First-principles data

r²SCAN gives the (010) surface of WSiC2 in Pmn21 (13.3 Å film) a work function φ of 4.69 eV. r²SCAN gives the (10-10) D019 Co<sub>3</sub>Nb surface (9.0 Å thin film) a work function φ of 4.20 eV. DFT-LDA predicts that the (010) VTa<sub>2</sub>CN<sub>2</sub> surface in Amm2 (13.4 Å thin film) has a work function φ of 4.47 eV. GGA-PBEsol predicts that the (010) Al<sub>5</sub>Cu<sub>3</sub>Ir surface in Imm2 (6.5 Å thin film) has a work function φ of 4.61 eV. PBE+D3(BJ) predicts that sulfur-site fluorine in a sheet of SnSSe (F doping level: 25%) (remark: doubtful) has a work function φ of 5.04 eV. GGA-PBE gives the (001) TaAsP surface in P2/m (12.0 Å thin film) a work function φ of 3.85 eV. PBE+D3(BJ) gives a nanosheet of TaYSe6 in Pm (1 layer) (remark: doubtful) a work function φ of 5.43 eV. PBE+rVV10L predicts that the (10-10) surface of TaMoN2 in P-3m1 (5.0 Å film) has a work function φ of 4.68 eV. GGA-PBE gives the (001) surface of rock-salt NbC in Fm-3m (11.2 Å film) a work function φ of 3.66 eV. As measured, NbC (Fm-3m) has a work function of 4.02 eV (298 K). DFT-LDA gives the (101) V<sub>4</sub>TiSi<sub>3</sub> surface in I4/mcm (4.2 Å thin film) a work function φ of 4.55 eV. GGA-PBEsol gives a (010) surface slab of WGeSi (~8 Å thick ({001} of the parent tetragonal lattice)) a work function φ of 4.39 eV. GGA-PBE gives the (100) ZrSiSe surface in P4/nmm (9.0 Å thin film) a work function φ of 4.51 eV.